Computed values

[r²SCAN] Ga4N3As (P3m1), +1.5% biaxial strain in the (10-10) plane: room-temperature resistivity = 28.3 μΩ·cm